Calculated properties

## SiOCH, modeled as methylated amorphous SiO$_{2}$ with 2.8 Si-CH$_{3}$ and 1.4 OH per nm², bis(ethylcyclopentadienyl)ruthenium adsorbed on a full inhibitor layer of butylphosphonic acid (bound by BuPO3H2 + OH* → PC4H10O3* + H2O; 0.7 per nm²), 1.45 nm² surface unit cell, gas-phase pressure of 10 Pa
transition-state theory on r²SCAN+rVV10 results
remark: not checked against measurements; one patch of a glass that a learned potential made; the slab may have a lower form; with estimated vibrations
log10 of the equilibrium fractional coverage by the intact molecule, ignoring reactions (250 °C): -6.5